At the DFT-HSE06 level, a C–Ge defect pair (C_O–Ge_Zr) in m-zirconium dioxide (charge +1, spin 1/2, on the O site with 4 Zr at a mean 2.21 Å, about C1 symmetry, nucleus: Zr with 7 O at 2.01 to 2.43 Å, 3.39 Å from the atom with the most spin) (remark: this charge is never the stable one; the isotropic part is numerically unsure by about 3 MHz; the isotropic part lacks core polarization) shows a ⁹¹Zr hyperfine interaction tensor eigenvalue closest to zero of -4.06 MHz, an A(⁹¹Zr) principal value (middle in magnitude) of -4.17 MHz and a ⁹¹Zr principal hyperfine coupling constant of largest magnitude of -9.25 MHz.
According to transition-state theory on PBEsol, one Ti adatom at the triangular-microfaceted B step of the Ru(0001) surface (remark: the same calculation in r2SCAN+rVV10 missed its lab check on barriers) has an interlayer mass-transport rate per path, hopping mechanism, downward, at 25 °C of 0.022 s⁻¹, an interlayer mass-transport rate per path, hopping mechanism, downward, at 100 °C of 16 s⁻¹, an interlayer mass-transport rate per path, hopping mechanism, downward, at 250 °C of 28000 s⁻¹ and an interlayer mass-transport rate per path, hopping mechanism, downward, at 400 °C of 1.7e+06 s⁻¹.
According to rev-vdW-DF2//r²SCAN+rVV10, the etch step CCl4(g) → CCl3 (on 1 Ru) + Cl (on 1 Ru), where the CCl3 is held only through its Cl, with no bond from its C to the surface (CCl4 breaking its C-Cl bond) on bare (110) facet of RuO₂ (cell area 1.18 nm²) (remark: not checked against measurements; its electronic state is in doubt; r2SCAN+rVV10's magnetism here may be an artefact) has an energy of adsorption before the reaction step (negative if bound) of -1.10 eV.
At the DFT-r2SCAN level, In at the Mo position (In_Mo) in Mo₃Al (Pm3̄n, #223) (remark: not checked against measurements) shows a solution energy of In relative to bulk In and bulk Mo of 2.32 eV.
According to r²SCAN ΔSCF on r²SCAN+rVV10 geometries, a Cl atom (bonded to 3 Au of the surface) of the adsorbed product of the step MoCl5 → MoCl4* + Cl* on clean Au(111) surface (surface coverage 0.86 nm⁻²) (remark: not checked against measurements; the real surface's full reconstruction is left out; the product may have lower forms) has a Cl 2p3/2 BE shift (after adding the work function of the surface without adsorbates, reference: Cl attached to H in HCl vapor) of -4.84 eV, a Cl 2p3/2 BE shift, initial-state part (adsorbate-free surface WF added, reference: Cl bonded to H in gas-phase HCl) of -0.09 eV and an electronic relaxation part of the work-function-corrected chlorine 2p3/2 XPS shift vs. Cl attached to H in HCl vapour (Φ of the adsorbate-free surface added) of -4.75 eV.
According to r²SCAN+rVV10 on rescaled rev-vdW-DF2 geometries, a single Nb impurity on a lattice site in the uppermost plane of the stepped (211) surface of Rh (remark: the same calculation in rev-vdW-DF2 missed its lab check on pure metals; the slab may have a lower magnetic state) has a Nb_Rh defect formation energy with chemical potentials from solid Nb and solid Rh of -1.50 eV and a segregation energy relative to the equivalent site 4.5 Å below the surface (negative if this site is favored) of 0.25 eV.
According to rev-vdW-DF2, AlH3(N(CH3)3) adsorbed on Al/Ni-terminated NiAl(110) precovered with 3.0 (EtCp) per nm² (A = 1.64 nm²) has a nearest surface Ni distance from adsorbate Al of 2.42 Å, a shortest bond from adsorbate Al to surface Al of 2.86 Å, a nearest surface Ni distance from adsorbate H of 1.56 Å, a d_Al–N of the adsorbed species of 2.13 Å, a largest C-N bond length inside the adsorbate of 1.49 Å and a largest Al-H bond length inside the adsorbate of 1.83 Å.
According to LAK on r²SCAN geometries, Pmc2₁ MgZnO₂ with an Ga-for-Mg substitution level of 3.12% (6.6×10²⁰ cm⁻³) (non-SOC calculation, ordered alloy host at its undoped r2SCAN lattice constants, periodic neutral impurity array) (remark: not checked against measurements) has a Fermi level position above the conduction band edge of the undoped host in the rigid-band approximation (RBA) at the same electron count of 0.740 eV and a D(E_F) for rigid bands of the pure host at matched electron density of 1.6e+21 per eV per cm³.
At the DFT-r2SCAN level, an In atom (bonded to 5 O at 2.09 to 2.21 Å) in amorphous In-Ga-Zn oxide (In:Ga:Zn = 1:1:4) (defect-free, quenched sample 5) (remark: such values missed their lab check, which had only other elements; a learned potential made the glass) shows a ¹¹⁵In quadrupolar coupling constant C_Q of 254 MHz and an asymmetry η_Q of the quadrupole coupling tensor of 0.45.
At the G0W0@ωB97X-D3(BJ)//ωB97X-D3(BJ) level, gaseous ZrCl4(NCMe) (name: (acetonitrile)tetrachlorozirconium) (remark: not checked against measurements) shows an ionization energy of occupied level 7, counted from the highest, degenerate levels grouped of 12.7 eV, an ionization energy of occupied level 8, counted from the highest, degenerate levels grouped of 13.0 eV, an ionization energy of occupied level 9, counted from the highest, degenerate levels grouped of 14.3 eV, an ionization energy of occupied level 10, counted from the highest, degenerate levels grouped of 16.4 eV, an ionization energy of occupied level 11, counted from the highest, degenerate levels grouped of 17.4 eV and an ionization energy of occupied level 12, counted from the highest, degenerate levels grouped of 18.8 eV.
According to LC-ωPBE-D3(BJ)/SMD//B3LYP-D4, the aqueous oxidation of the Ge-Si bond of GeH2-Si on an edge of a ten-atom cage cut from silicon and capped with H, as on a (100) face, with Si elsewhere (a cluster model of SiGe) by peracetic acid (3 extra explicit H2O, [etchant] = 1 M, multistep oxidation pathway) (remark: this method missed its lab check; the change with temperature is unreliable; ωB97M-V's barriers for Ge and SiGe are far above those from measured etch rates) has a base-10 logarithm of the per-bond Eyring rate in s⁻¹ at 80 °C and an etchant concentration of 1 mol L⁻¹ of -8.1.
According to DD-RSH-CAM, Pb at the Sb position (Pb_Sb) in BiSbTe₃ (P2/m, #10) (ordered alloy) (remark: this method missed its lab check) has a highest stable charge q of 0.00 e and a lowest stable charge state of -1 e.
At the r²SCAN+rVV10 level, the removal of one surface atom as NH3(g) on GaN(0001) (0.75 ML OH and 0.25 ML H₂O filling the Ga top sites) + 3.8 HF adsorbed per nm² (cell area 1.05 nm²) (remark: not checked against measurements; a rebuilt layer, which a real surface needn't reach; an upper bound; the polar slab has an unscreened field; the starting surface has a lower form) shows an E_rem, lowest value among the sites found, any ligands sourced from the surface of 1.67 eV.
At the optB88-vdW//rev-vdW-DF2 level, Al(CH₃)₃* → Al(CH₃)₂* + CH₃* on Mo(321) precovered with 7.2 Cl atoms/nm² (A = 1.11 nm²) (remark: the same calculation in rev-vdW-DF2 missed its lab check on clean surfaces' barriers; the layer rearranges into a higher form than its reference, and a lower one may exist) shows an E_TS − E(gas-phase reactant) of -0.38 eV.
According to PBEsol ΔSCF on r²SCAN+rVV10 geometries, a surface Co atom (bonded to 9 Co, and to Hf of the adsorbate; 0.1 Å below the adsorbate-free surface's top heavy atom; one of 2 alike) beside intact adsorbed HfF4 on bare Co(0001) (coverage 1.19 per nm²) (remark: its lab check passed, but had no case like this; about the mean of a spin-split line) has a ΔE_B(Co 2p3/2) relative to the substrate line of -0.16 eV.
According to HISS, interstitial oxygen near the interface of an Al₂O₃ layer on As-terminated In₀.₅Ga₀.₅As(001) (0.4 Å into the In0.5Ga0.5As from interface 1, the upper As-terminated (001) face of In0.5Ga0.5As against Al2O3, bonded to 3 Al at charge 0, bonded to 3 Al at charge -2, Fermi level at the VBM of In0.5Ga0.5As, against O2 molecules) (remark: one site in one model; the defect moves or rebonds away from this site; not checked against measurements) has an E_f (q = 0) of -3.02 eV.
According to r²SCAN+rVV10, a single Nb adatom at a square-microfacet (A-type) step on the Re(0001) surface has a closest Re contact distance at the base of the step of 2.57 Å, a Bader charge at the foot of the step of 0.77 e and a magnitude of the Hirshfeld-partitioned spin moment at the step foot of 0.00 μ_B.
According to HSE06 on r²SCAN geometries, the 98 O atoms in amorphous 3:1:1 indium-gallium-zinc oxide (pristine structure from quench run 5) (remark: such values missed their lab check; a learned potential made the glass) has a mean absolute ¹⁷O quadrupolar coupling constant C_Q over all sites of 3.62 MHz, a mean absolute ¹⁷O quadrupolar coupling constant C_Q over the 47 sites coordinated by 3 metal atoms of 4.96 MHz and a mean absolute ¹⁷O quadrupolar coupling constant C_Q over the 51 sites coordinated by 4 metal atoms of 2.38 MHz.
According to HSE06 ΔSCF on r²SCAN+rVV10 geometries, a surface Hf atom (bonded to 4 O and 2 F, and to N of the adsorbate; 1.0 Å below the adsorbate-free surface's top heavy atom) beside intact adsorbed aniline on fluorine-terminated m-HfO₂(001) with a bridging F density of 7.6 nm⁻² (surface coverage 0.95 nm⁻²) (remark: its lab check passed, but had no case like this; one of several forms of this termination; the surface is metastable, as it has a lower form; less sure for a transition metal in a compound) has a ΔE_B(Hf 4f7/2) relative to the substrate line of -0.04 eV.
At the DFT-r2SCAN level, N-site-doped AlN (P63mc, [Bi]/([Bi]+[N]) = 2.78%, N_Bi = 1.3×10²¹ cm⁻³) (neutral dopants on a regular lattice, r2SCAN cell of the dopant-free crystal) (remark: not checked against measurements) shows a ⟨Δa/a⟩ expected on full cell relaxation of 1.182 %, a c-axis strain ε_c for an unconstrained cell of 1.072 %, a lattice strain perpendicular to the c axis upon cell relaxation of 1.237 %, a solute lattice expansion coefficient (linear strain per solute number density) of 8.86 Å3 and a theoretical ΔE_g from dopant-induced strain only of -0.333 eV.
At the LAK on r²SCAN geometries level, an O atom (bonded to 1 Ga and 3 Zn; 2.44 Å from the defect) at an O vacancy holding two H (charge +2; as one H on metal and a hydroxyl; the missing O was bonded to 2 Ga and 1 Zn; nearest metals Ga at 1.7 Å, Zn at 2.0 Å, Ga at 2.5 Å, Zn at 2.9 Å and Ga at 3.1 Å) in amorphous gallium zinc oxide with an atomic Ga:Zn ratio of 2:1 (remark: such values missed their lab check; a learned potential made the glass; includes a lasting rearrangement of the glass) shows a ¹⁷O quadrupole coupling constant (C_Q) of 3.22 MHz.
At the harmonic transition-state theory on RPBE//rev-vdW-DF2 level, Ir(CH₂CHCH₂)₃* → Ir(CH₂CHCH₂)₂(CH₂CCH₂)* + H* on Ir(111) precovered with 7.4 O/nm² (A = 1.61 nm²) (remark: the barrier may be far too high, as the path may not begin at the reactant's lowest pose; may be too fast, as any rise to the separated fragments isn't counted; the reactant is unbound in this method, so this means little) shows a log10 k_f(200 °C) in s⁻¹ of 4.4, a log10 k_f(300 °C) in s⁻¹ of 6.0 and a log10 k_f(400 °C) in s⁻¹ of 7.1.
According to HISS, a Si DB (3 N back-bonds) with Sb on the Si site, Si₃N₄ on polar GaN, near-interface (Si₃N₄/GaN interface #2 (N-polar, (0001̄)), 5.1 Å on the amorphous Si₃N₄ side) (remark: one site in one model; a metastable level in HSE06; the carrier is trapped on other atoms nearby; the same calculation in HSE06 missed its lab check) has an E_t − E_v (+1/0), GaN of 1.23 eV.
At the RPBE level, Pd on W's site next to a vacancy of W in W (Im-3m) (in the lowest form on its migration path) (remark: the same calculation in PBEsol missed its lab check) shows a lowest principal elastic dipole moment (positive sign: defect expands the lattice) of -13.7 eV, an intermediate principal elastic dipole component (sign convention: positive = expansive) of -10.7 eV and a largest principal value of the elastic dipole tensor (positive for lattice expansion) of -10.7 eV.